In2RuAlO6 (space group R-3), on the lattice of Bi2RuAlO6 by r2SCAN meta-GGA → mean nearest-neighbour (NN) spacing 2.027 Å, average nearest-neighbor distance at the 6-coordinate In site 2.292 Å